Computed values

We ran r2SCAN with HSE06 band edges on a substitutional Cl impurity at the O site (ClO) in AlTaO4 in Pbcn (position 8d, fractional coordinates 0.23, 0.19, 0.08, growth limit with the lowest E_form for this defect) (remark: further charges may be stable) and found that its energy of defect formation with the Fermi level at the gap centre is 1.33 eV.